DFT results

With r²SCAN, we obtain for the half-Heusler yttrium palladium bismuthide(100) surface (space group No. 216) (top layer Pd, then YBi, from the bulk band edges) an electron affinity of 3.42 eV. Calculations on the (102) facet of silver sulphide (Ag2S) (space group No. 63) (top layer Ag2S, then Ag2S, from the bulk band edges) with r²SCAN yield an electron affinity of 4.23 eV. In the lab, Ag2S (P21/c) shows an electron affinity of 3.66 eV. Calculations on the C16H12CoN6S2(100) surface (space group No. 15) (top layer a half-occupied layer of H, then H, C, C, H, C, C, a half-occupied layer of H and C, from the bulk band edges) with HSE yield an electron affinity of 1.82 eV. With r²SCAN, we obtain for the (100) facet of strontium copper oxide (Sr2Cu3O5) (space group No. 65) (top layer Sr2Cu3O5, then Sr2Cu3O5, from the bulk band edges) an electron affinity of 3.81 eV. With HSE, we obtain for the (001) surface of Ag6BiF12 (space group P-1) (ending in Ag over F and AgF, from the bulk band edges) an electron affinity of 6.20 eV. Calculations on the (10-1) facet of trisodium hexahydroaluminate (Na3AlH6) (space group No. 14) (top layer H, then H, H and Na3Al, from the bulk band edges) with r²SCAN yield an electron affinity of 1.84 eV. With HSE, we obtain for the (111) surface of Ru2HfSi (space group Fm-3m) (ending in half a plane of Hf over Ru, from the bulk band edges) an electron affinity of 2.02 eV. With r²SCAN, we obtain for the Be2SnGeP4(110) surface (space group No. 82) (top layer P, then BeGe, from the bulk band edges) an electron affinity of 4.40 eV. With HSE, we obtain for the (100) facet of rubidium copper oxide (RbCuO2) (space group No. 63) (top layer RbCuO2, then RbCuO2, from the bulk band edges) an electron affinity of 2.28 eV. With HSE, we obtain for the (101) facet of zinc cobalt palladium oxide (ZnCoPdO4) (space group No. 74) (top layer Zn, then 3 O, from the bulk band edges) an electron affinity of 5.07 eV. With r²SCAN, we obtain for the (01-15) surface of delafossite CuGaO2 (space group R-3m) (ending in half a plane of Cu over O, from the bulk band edges) an electron affinity of 3.43 eV. Calculations on the (111) surface of double perovskite Ba2ScNbO6 (space group Fm-3m) (ending in half a plane of Sc over BaO3, from the bulk band edges) with HSE yield an electron affinity of -0.05 eV. With r²SCAN, we obtain for the (001) facet of barium neodymium bismuth oxide (Ba2NdBiO6) (space group No. 12) (top layer a half-occupied layer of Bi, then 2 O, from the bulk band edges) (remark: 4f levels left out) an electron affinity of 1.98 eV. Calculations on the ternary skutterudite Rh2Ge3Se3(11-20) surface (top layer Ge2Se2, then Rh4Ge2Se2, from the bulk band edges) with HSE yield an electron affinity of 3.88 eV. With r²SCAN, we obtain for the (211) facet of magnesium arsenide (MgAs2) (space group No. 98) (top layer a half-occupied layer of As, then MgAs, from the bulk band edges) an electron affinity of 3.87 eV. With HSE, we obtain for the (001) surface of stannite CuZn2GaSe4 (space group I-42m) (ending in half a plane of Zn over 2 Se, from the bulk band edges) an electron affinity of 3.69 eV.